First-principles data

r²SCAN+rVV10 run on freestanding HfO2 membrane with (010) faces and 6 cation layers, derived from the polar oIII polymorph (Pca2_1), polar axis c, 2×1 cell, bare (remark: not checked against measurements) finished: average bond distance in metal layer 1 counting from the face with the higher vacuum energy = 2.053 Å, average bond distance in metal layer 2 counting from the face with the higher vacuum energy = 2.122 Å, average bond distance in metal layer 3 counting from the face with the higher vacuum energy = 2.128 Å, average bond distance in metal layer 4 counting from the face with the higher vacuum energy = 2.129 Å, average bond distance in metal layer 5 counting from the face with the higher vacuum energy = 2.120 Å, average bond distance in metal layer 6 counting from the face with the higher vacuum energy = 2.053 Å
r²SCAN+rVV10 run on m-ZrO2 (100) slab in vacuum (P21/c, 6 cation layers), with 2 × (O replaced by 2 F) on each face per 28 Å² cell (remark: not checked against measurements) finished: ⟨d_bond⟩ in cation layer 1 from the surface (both faces averaged) = 2.117 Å, ⟨d_bond⟩ in cation layer 2 from the surface (both faces averaged) = 2.157 Å, ⟨d_bond⟩ in cation layer 3 from the surface (both faces averaged) = 2.142 Å
r²SCAN+rVV10 run on freestanding Hf0.5Zr0.5O2 membrane with (100) faces and 8 cation layers, derived from the polar oIII polymorph (Pca2_1), polar axis c, Hf and Zr in alternate planes, in-plane lattice relaxed, with areas as cut, bare, faces named by its polarization as cut (remark: not checked against measurements; the film left that phase as it relaxed, and what it became depends on the search) finished: avg. bond length (cation layer no. 1 from the +P surface) = 2.068 Å, avg. bond length (cation layer no. 2 from the +P surface) = 2.119 Å, avg. bond length (cation layer no. 3 from the +P surface) = 2.134 Å, avg. bond length (cation layer no. 4 from the +P surface) = 2.133 Å, avg. bond length (cation layer no. 5 from the +P surface) = 2.133 Å, avg. bond length (cation layer no. 6 from the +P surface) = 2.134 Å